Simulation summary

- Ag6Al5 (Cm): DFT (r2SCAN) unscreened Drude plasma frequency ħω_p 5.67 eV, minimum unscreened plasma energy over polarizations 4.76 eV, lowest-energy plasmon 11.40 eV, plasmonic FOM (−Re ε/Im ε) at 633 nm 1.1, absorptance averaged over the solar spectrum in the opaque limit 21 %, visible light transmittance of a 10 nm film 19 %
- Pt2Zn (C2/m): DFT (r2SCAN) unscreened Drude plasma frequency ħω_p 4.60 eV, minimum unscreened plasma energy over polarizations 4.30 eV, lowest-energy plasmon 22.30 eV, plasmonic FOM (−Re ε/Im ε) at 633 nm 0.05, absorptance averaged over the solar spectrum in the opaque limit 36 %, visible light transmittance of a 10 nm film 18 %
- La2NiAs (Cmcm): r²SCAN+rVV10 unscreened Drude plasma frequency ħω_p 2.62 eV, minimum unscreened plasma energy over polarizations 1.00 eV, lowest-energy plasmon 10.98 eV, absorptance averaged over the solar spectrum in the opaque limit 55 %, visible light transmittance of a 10 nm film 36 %, bandwidth of hyperbolic dispersion 0.00 eV
- Eu3Ga5 (Cmcm): DFT (r2SCAN) unscreened Drude plasma frequency ħω_p 1.77 eV, minimum unscreened plasma energy over polarizations 1.19 eV, lowest-energy plasmon 12.77 eV, absorptance averaged over the solar spectrum in the opaque limit 46 %, visible light transmittance of a 10 nm film 19 %, bandwidth of hyperbolic dispersion 0.00 eV
- YPtZn11 (C2/m): DFT (r2SCAN) unscreened Drude plasma frequency ħω_p 5.27 eV, minimum unscreened plasma energy over polarizations 4.76 eV, lowest-energy plasmon 12.76 eV, plasmonic FOM (−Re ε/Im ε) at 633 nm 0.59, absorptance averaged over the solar spectrum in the opaque limit 31 %, visible light transmittance of a 10 nm film 25 %
- CaPtInSn (C2/m): DFT (r2SCAN) unscreened Drude plasma frequency ħω_p 4.37 eV, minimum unscreened plasma energy over polarizations 3.88 eV, lowest-energy plasmon 12.52 eV, absorptance averaged over the solar spectrum in the opaque limit 43 %, visible light transmittance of a 10 nm film 26 %, bandwidth of hyperbolic dispersion 0.00 eV
- BaYAu2 (P4/mmm): DFT (r2SCAN) unscreened Drude plasma frequency ħω_p 4.53 eV, minimum unscreened plasma energy over polarizations 4.34 eV, lowest-energy plasmon 9.99 eV, plasmonic FOM (−Re ε/Im ε) at 633 nm 0.29, absorptance averaged over the solar spectrum in the opaque limit 42 %, visible light transmittance of a 10 nm film 51 %
- Hf2Ta3Ru (P6_3/mmc): DFT (r2SCAN) unscreened Drude plasma frequency ħω_p 3.03 eV, minimum unscreened plasma energy over polarizations 2.07 eV, lowest-energy plasmon 19.39 eV, plasmonic FOM (−Re ε/Im ε) at 633 nm 0.14, absorptance averaged over the solar spectrum in the opaque limit 38 %, visible light transmittance of a 10 nm film 17 %